{"compound": "Ti9C2O4", "space_group": "P-3c1, no. 165", "method": "r2SCAN meta-GGA", "Wulff shape elongation": 1.09, "flatness of the equilibrium crystal habit": 1, "Wulff area ratio A_{hkl}/A_total for the dominant form [%]": 41, "mean surface energy of the equilibrium morphology [J/m2]": 2.04, "formation energy E_f of 5 nm NPs [eV per atom]": -1.629, "Wulff crystal sphericity": 0.96}
{"compound": "CsRbSiTe3", "space_group": "P2/m, no. 10", "method": "r2SCAN+rVV10", "Wulff shape elongation": 1.15, "flatness of the equilibrium crystal habit": 1.21, "Wulff area ratio A_{hkl}/A_total for the dominant form [%]": 44, "mean surface energy of the equilibrium morphology [J/m2]": 0.20, "formation energy E_f of 5 nm NPs [eV per atom]": -0.746, "Wulff crystal sphericity": 0.90}
{"compound": "K2Ba2Te3", "space_group": "P4/nmm", "method": "r2SCAN+rVV10", "Wulff shape elongation": 1, "flatness of the equilibrium crystal habit": 1.3, "Wulff area ratio A_{hkl}/A_total for the dominant form [%]": 37, "mean surface energy of the equilibrium morphology [J/m2]": 0.31, "formation energy E_f of 5 nm NPs [eV per atom]": -1.560, "Wulff crystal sphericity": 0.85}
{"compound": "Tl2HfO3", "space_group": "Pnma, no. 62", "method": "r2SCAN meta-GGA", "Wulff shape elongation": 2.67, "flatness of the equilibrium crystal habit": 1.07, "Wulff area ratio A_{hkl}/A_total for the dominant form [%]": 64, "mean surface energy of the equilibrium morphology [J/m2]": 0.30, "formation energy E_f of 5 nm NPs [eV per atom]": -2.173, "Wulff crystal sphericity": 0.78}
{"compound": "TlBa2TaNb2O10", "space_group": "Pmma", "method": "r2SCAN meta-GGA", "Wulff shape elongation": 1.13, "flatness of the equilibrium crystal habit": 4.12, "Wulff area ratio A_{hkl}/A_total for the dominant form [%]": 70, "mean surface energy of the equilibrium morphology [J/m2]": 0.42, "formation energy E_f of 5 nm NPs [eV per atom]": -2.876, "Wulff crystal sphericity": 0.64}
{"compound": "Ba2Nd2Fe4O11", "space_group": "Cmmm, no. 65", "method": "r2SCAN+U", "Wulff shape elongation": 1.04, "flatness of the equilibrium crystal habit": 1.02, "Wulff area ratio A_{hkl}/A_total for the dominant form [%]": 30, "mean surface energy of the equilibrium morphology [J/m2]": 1.16, "formation energy E_f of 5 nm NPs [eV per atom]": -2.485, "Wulff crystal sphericity": 0.92}
{"compound": "VMo2S4", "space_group": "C2/m, no. 12", "method": "r2SCAN meta-GGA", "Wulff shape elongation": 1.06, "flatness of the equilibrium crystal habit": 1.7, "Wulff area ratio A_{hkl}/A_total for the dominant form [%]": 43, "mean surface energy of the equilibrium morphology [J/m2]": 0.72, "formation energy E_f of 5 nm NPs [eV per atom]": -0.878, "Wulff crystal sphericity": 0.84}
{"compound": "LuYO3", "space_group": "P63/mmc, no. 194", "method": "r2SCAN+rVV10", "Wulff shape elongation": 1.4, "flatness of the equilibrium crystal habit": 1, "Wulff area ratio A_{hkl}/A_total for the dominant form [%]": 50, "mean surface energy of the equilibrium morphology [J/m2]": 1.44, "formation energy E_f of 5 nm NPs [eV per atom]": -3.673, "Wulff crystal sphericity": 0.93}
{"compound": "Ta28HgTe4Se4", "space_group": "I4/mmm, no. 139", "method": "r2SCAN+rVV10", "Wulff shape elongation": 1, "flatness of the equilibrium crystal habit": 6.62, "Wulff area ratio A_{hkl}/A_total for the dominant form [%]": 77, "mean surface energy of the equilibrium morphology [J/m2]": 0.63, "formation energy E_f of 5 nm NPs [eV per atom]": -0.083, "Wulff crystal sphericity": 0.54}
{"compound": "Sc10C5Sb4HF", "space_group": "P-3m1, no. 164", "method": "r2SCAN meta-GGA", "Wulff shape elongation": 1, "flatness of the equilibrium crystal habit": 5.64, "Wulff area ratio A_{hkl}/A_total for the dominant form [%]": 76, "mean surface energy of the equilibrium morphology [J/m2]": 0.43}
{"compound": "BaYB12", "space_group": "P4/mmm, no. 123", "method": "r2SCAN+rVV10", "Wulff shape elongation": 1, "flatness of the equilibrium crystal habit": 1, "mean surface energy of the equilibrium morphology [J/m2]": 2.02, "formation energy E_f of 5 nm NPs [eV per atom]": -0.325, "Wulff crystal sphericity": 0.89}
{"compound": "La2YO3", "space_group": "P-3m1", "method": "r2SCAN meta-GGA", "Wulff shape elongation": 1, "flatness of the equilibrium crystal habit": 1.05, "Wulff area ratio A_{hkl}/A_total for the dominant form [%]": 57, "mean surface energy of the equilibrium morphology [J/m2]": 0.98, "formation energy E_f of 5 nm NPs [eV per atom]": -2.955, "Wulff crystal sphericity": 0.92}
{"compound": "RbScI3", "space_group": "P63/mmc, no. 194", "method": "r2SCAN+rVV10", "Wulff shape elongation": 2.52, "flatness of the equilibrium crystal habit": 1, "mean surface energy of the equilibrium morphology [J/m2]": 0.18, "formation energy E_f of 5 nm NPs [eV per atom]": -1.406, "Wulff crystal sphericity": 0.84}
{"compound": "Ti4C3Bi", "space_group": "C2/m, no. 12", "method": "r2SCAN meta-GGA", "Wulff shape elongation": 1.1, "flatness of the equilibrium crystal habit": 23.84, "Wulff area ratio A_{hkl}/A_total for the dominant form [%]": 93, "Wulff crystal sphericity": 0.26}
{"compound": "KZr30Ge6Si2N10Te4", "space_group": "Amm2", "method": "r2SCAN meta-GGA", "Wulff shape elongation": 1.05, "flatness of the equilibrium crystal habit": 13.80, "Wulff area ratio A_{hkl}/A_total for the dominant form [%]": 89, "mean surface energy of the equilibrium morphology [J/m2]": 0.30, "Wulff crystal sphericity": 0.36}
{"compound": "Y2NiB10", "space_group": "Pbam, no. 55", "method": "r2SCAN meta-GGA", "Wulff shape elongation": 1.02, "flatness of the equilibrium crystal habit": 1.03, "Wulff area ratio A_{hkl}/A_total for the dominant form [%]": 49, "mean surface energy of the equilibrium morphology [J/m2]": 1.76, "formation energy E_f of 5 nm NPs [eV per atom]": -0.423, "Wulff crystal sphericity": 0.86}